## bare TiN(100) surface, surface Ti atom (bonded to 5 N, and to N of the adsorbate; level with the adsorbate-free surface's top heavy atom; one of 2 alike) beside the adsorbed product of the step HfCp(NMe2)3 → Hf(C5H5)(NMe2)2* + NMe2*, surface coverage 0.86 nm⁻²
r2SCAN on r2SCAN+rVV10 geometries results
remark: the program warned about the relaxation's electronic state; the product may have lower forms
Bader charge on Ti in the ground state: 1.80 e
Ti Bader charge (core-hole state, incl. hole charge): 1.43 e
highest minus lowest initial-state Ti 2p3/2 core-level shift (CLS) among like atoms: 0.09 eV

## clean (001)-oriented C54 TiSi2 surface, surface Ti atom (bonded to 8 Si, and to Cl of the adsorbate; 0.1 Å above the adsorbate-free surface's top heavy atom; one of 2 alike) beside reacted Cl2 (split into 2 × Cl (on Ti)), surface coverage 0.64 nm⁻²
r2SCAN on r2SCAN+rVV10 geometries results
remark: the thin slab distorts; the surface is metastable, as it has a lower form; other products may be lower
Bader charge on Ti in the ground state: 1.40 e
Ti Bader charge (core-hole state, incl. hole charge): 0.99 e

## chlorinated rutile TiO2(110), with 2.6 terminal Cl and 2.6 bridging Cl per nm², surface Ti atom (bonded to 5 O; 2.7 Å below the surface's top heavy atom; one of 3 alike)
r2SCAN on r2SCAN+rVV10 geometries results
Bader charge on Ti in the ground state: 2.29 e
Ti Bader charge (core-hole state, incl. hole charge): 2.08 e
highest minus lowest initial-state Ti 2p3/2 core-level shift (CLS) among like atoms: 0.10 eV